Computed values

We ran DFT-r2SCAN on Si26.4Y5.9B2.4O65.3 glass (remark: a learned potential made the glass) and found that its static dielectric constant ε<sub>0</sub> is 5.474.
When a-Hf<sub>0.57</sub>Ta<sub>0.22</sub>Nb<sub>0.13</sub>Al<sub>0.08</sub>O<sub>2.135</sub> is calculated with DFT-r2SCAN (remark: a learned potential made the glass), the static dielectric constant ε<sub>0</sub> is 20.943.
We ran DFT-r2SCAN on In25.9Si5.8Sn3.9Zn3.1O61.3 glass (remark: a learned potential made the glass) and found that its static dielectric constant ε<sub>0</sub> is 13.026.
When amorphous Hf59Al29Zr12 oxide is calculated with DFT-r2SCAN (remark: a learned potential made the glass), the static dielectric constant ε<sub>0</sub> is 16.213.
We ran DFT-r2SCAN on a-Zr<sub>0.9</sub>Ti<sub>0.1</sub>O<sub>2</sub> (remark: a learned potential made the glass) and found that its static dielectric constant ε<sub>0</sub> is 23.894.
When a-Ge<sub>44</sub>S<sub>31</sub>Se<sub>7</sub>Te<sub>18</sub> is calculated with DFT-r2SCAN (remark: a learned potential made the glass), the static dielectric constant ε<sub>0</sub> is 16.528.
When a-Hf<sub>0.84</sub>Si<sub>0.16</sub>O<sub>2</sub> is calculated with DFT-r2SCAN (remark: a learned potential made the glass), the static dielectric constant ε<sub>0</sub> is 14.947.
When amorphous C34Si34H32 at 2.197 g/cm³ is calculated with DFT-r2SCAN (remark: a learned potential made the glass), the static dielectric constant ε<sub>0</sub> is 7.435.
We ran DFT-r2SCAN on a-Si<sub>0.63</sub>C<sub>0.23</sub>H<sub>0.14</sub> (density 2.222 g/cm³) (remark: a learned potential made the glass) and found that its static dielectric constant ε<sub>0</sub> is 12.722.
We ran DFT-r2SCAN on a-Zn<sub>0.39</sub>Sn<sub>0.33</sub>Ge<sub>0.28</sub>O<sub>1.61</sub> (remark: a learned potential made the glass) and found that its static dielectric constant ε<sub>0</sub> is 12.686.
We ran DFT-r2SCAN on a-As<sub>21</sub>Ga<sub>29</sub>Ge<sub>11</sub>Se<sub>39</sub> (remark: a learned potential made the glass) and found that its static dielectric constant ε<sub>0</sub> is 13.684.
When amorphous Ga26Ge25Se49 is calculated with DFT-r2SCAN (remark: a learned potential made the glass), the static dielectric constant ε<sub>0</sub> is 15.495.